DFT (r2SCAN) predicts that La5NO2S4 (C2/m) has an average electron effective mass of 1.25 m₀.
mTASK predicts that InSiS3 (C2/m) has an average electron effective mass of 1.17 m₀.